* bare (110)-oriented molybdenum surface, surface Mo atom (bonded to 10 Mo, and to F of the adsorbate; level with the adsorbate-free surface's top heavy atom; one of 6 alike) beside reacted XeF2 (split into Xe (on Mo) and 2 × F (on Mo)), surface coverage 0.89 nm⁻²: r2SCAN ΔSCF on r2SCAN+rVV10 geometries (remark: its lab check passed, but had no case like this; other products may be lower) EB(Mo 3d5/2) (EF = 0, calibrated to one experimental line) 227.80 eV, ΔBE(Mo 3d5/2) vs. the substrate peak -0.10 eV, Mo 3d5/2 BE shift from the substrate line (initial-state part only) 0.07 eV, final-state (screening) contribution to the Mo 3d5/2 binding energy shift from the substrate line -0.17 eV